According to rev-vdW-DF2, MoO on the (111) surface of molybdenum has a total net Bader charge summed over the adsorbate atoms of -0.62 e, a work-function difference between the surface with and without the adsorbate, one adsorbate per 1.2 nm² of 0.29 eV and a highest harmonic wavenumber of the adsorbate of 613 cm-1.

At the rev-vdW-DF2 level, NH₂ adsorbed on Ru(10-15) with an O precoverage of 8.9 nm⁻² (1.35 nm² cell) (remark: the layer rearranges into a higher form than its reference, and a lower one may exist; the search may have missed a lower arrangement of the layer) shows a total net Bader charge summed over the adsorbate atoms of -0.22 e, a change in work function due to adsorption of -0.15 eV and a highest harmonic wavenumber of the adsorbate of 3432 cm-1.

At the r2SCAN+rVV10 level, atomic Cl adsorbed on amorphous Al2O3 with 7.2 F per nm² (coverage 0.90 per nm²) (remark: one small patch, and a learned potential made the glass; the surface is metastable, as it has a lower form; a bond of the surface opens) shows a q_ads (Bader, net) of -0.82 e, a ΔE_vac on adsorption of 0.39 eV and a magnitude of the net Hirshfeld spin moment on the adsorbate of 0.00 Bohr magnetons.

According to r2SCAN+rVV10, BuSH adsorbed on bare Rh(111) (coverage 1.01 per nm², intact) (remark: at best metastable, as a reacted form is lower in r2SCAN+rVV10) has a q_ads (Bader, net) of 0.11 e and an adsorbate-induced work function change of -1.33 eV.

According to r2SCAN+rVV10, thiophene adsorbed on Si(100)-(2×1), with one H on each dimer atom (coverage 0.85 per nm², intact) has a q_ads (Bader, net) of 0.01 e and a ΔE_vac on adsorption of -0.13 eV.

At the rev-vdW-DF2 level, C₂H₂ adsorbed on Ir(111) with an Si precoverage of 16.5 nm⁻² (1.03 nm² cell) (remark: the surface itself rearranges; the layer has a lower arrangement that the search missed; the layer is metastable) shows a total net Bader charge summed over the adsorbate atoms of -2.28 e, a change in work function due to adsorption of -0.15 eV and a highest harmonic wavenumber of the adsorbate of 3011 cm-1.

At the r2SCAN+rVV10 level, bis(N,N'-diisopropylacetamidinato)magnesium adsorbed on α-cristobalite SiO2(101) with 4.9 single silanols per nm² (coverage 0.61 per nm², intact) (remark: at best metastable, as a reacted form is lower in r2SCAN+rVV10) shows a q_ads (Bader, net) of 0.21 e and a ΔE_vac on adsorption of -0.63 eV.

At the rev-vdW-DF2 level, Zr(CH3NCH2)(N(CH3)2)2Cp adsorbed on Si-terminated ZrSi2(021) (axes c < a < b) shows a total net Bader charge summed over the adsorbate atoms of -1.07 e, a work-function difference between the surface with and without the adsorbate, one adsorbate per 1.53 nm² of -1.51 eV and a highest harmonic wavenumber of the adsorbate of 3163 cm-1.

According to rev-vdW-DF2, dmap adsorbed on Cu(111) (dmap: 1-dimethylamino-2-propoxide) has a total net Bader charge summed over the adsorbate atoms of -0.54 e, a work-function difference between the surface with and without the adsorbate, one adsorbate per 0.9 nm² of -1.37 eV and a highest harmonic wavenumber of the adsorbate of 3015 cm-1.

At the r2SCAN+rVV10 level, SiMe3(OEt) adsorbed on bare TiN(100) (coverage 0.86 per nm², intact) shows a q_ads (Bader, net) of -0.08 e and an adsorbate-induced work function change of -0.71 eV.

At the r2SCAN+rVV10 level, HCl adsorbed on fluorinated anatase TiO2(001), with 4.7 terminal F per nm² (coverage 0.78 per nm², intact) (remark: the real surface's reconstruction is left out) shows a q_ads (Bader, net) of 0.07 e and a ΔE_vac on adsorption of -0.37 eV.

According to r2SCAN+rVV10, Hf(MeCp)2Me(OMe) adsorbed on β-Si3N4(0001) with 6.0 F and 6.0 NH per nm² (coverage 0.67 per nm², intact) has a q_ads (Bader, net) of 0.04 e and a ΔE_vac on adsorption of -0.35 eV.

According to r2SCAN+rVV10, SF6 adsorbed on bare monoclinic ZrO2(-111) (coverage 0.75 per nm², intact) has a q_ads (Bader, net) of -0.03 e and a ΔE_vac on adsorption of -0.32 eV.

According to rev-vdW-DF2, COH adsorbed on Co/Si-terminated CoSi(100) has a total net Bader charge summed over the adsorbate atoms of -0.73 e, a work-function difference between the surface with and without the adsorbate, one adsorbate per 1.17 nm² of -0.27 eV and a highest harmonic wavenumber of the adsorbate of 3501 cm-1.

At the rev-vdW-DF2 level, CH2CHCH adsorbed on Si-terminated C54-TiSi2(111) shows a total net Bader charge summed over the adsorbate atoms of -1.36 e, a work-function difference between the surface with and without the adsorbate, one adsorbate per 1.36 nm² of -0.30 eV and a highest harmonic wavenumber of the adsorbate of 3048 cm-1.

According to r2SCAN+rVV10, AlCl₃ on the unpassivated, W-terminated (0001) surface of WC (coverage 1.14 per nm², intact) (remark: at best metastable, as a reacted form is lower in r2SCAN+rVV10) has a q_ads (Bader, net) of -0.51 e and an adsorbate-induced work function change of -0.09 eV.